DFT results

When hexagonal BaFeO3 is calculated with BEEF-vdW (remark: doubtful: it includes the strain energy of another functional's geometry), the formation energy is -2.02 eV per atom.
When Hf2NbIr9 in P-3m1, #164 is calculated with r2SCAN, the formation energy is -0.80 eV per atom.
We ran GAM on Bi6SeS5Te3 in Cm (remark: doubtful: it includes the strain energy of another functional's geometry) and found that its formation energy is -0.12 eV per atom.
When In2Sb2S3Te3 in R3m, #160 is calculated with PET-OMAD-S+D3(BJ) (machine-learned potential), the formation energy is -0.36 eV per atom.
When AuAsO4 in C2/c is calculated with r2SCAN (remark: doubtful: two programs disagree under PBEsol), the formation energy is -0.83 eV per atom.
When Ag2SnSi3As6 in P1, #1 is calculated with r2SCAN, the formation energy is -0.02 eV per atom.
When Zr2NiGe2 in C2/m, #12 is calculated with r2SCAN+rVV10, the formation energy is -0.88 eV per atom.
We ran rev-vdW-DF2 on SrPt2InSb in P21/m (remark: doubtful: it includes the strain energy of another functional's geometry) and found that its formation energy is -0.68 eV per atom.
When MoCrAs3P in Cm, #8 is calculated with r2SCAN+rVV10, the formation energy is -0.24 eV per atom.
When MgHgZnCdS4 in Cm, #8 is calculated with LDA (remark: doubtful: it includes the strain energy of another functional's geometry), the formation energy is -0.82 eV per atom.
We ran r2SCAN on Co2PdNi4 in R3m, #160 (remark: doubtful: it includes the strain energy of another functional's geometry) and found that its formation energy is 0.06 eV per atom.
We ran LDA on Ba2CuO3 in Immm, #71 (remark: doubtful: it includes the strain energy of another functional's geometry) and found that its formation energy is -2.33 eV per atom.
We ran TM on BaRh2Zn in R-3m, #166 (remark: doubtful: it includes the strain energy of another functional's geometry) and found that its formation energy is -0.17 eV per atom.
When a two-dimensional structure of VSn2Se6 in R-3, #148 (1 monolayer) is calculated with rev-vdW-DF2, the formation energy is -0.32 eV per atom.
When MgScIrNi in F-43m, #216 is calculated with PET-OMat-S (machine-learned potential), the formation energy is -0.56 eV per atom.
We ran r2SCAN on PdAgSn4 in P4/mmm, #123 and found that its formation energy is -0.10 eV per atom.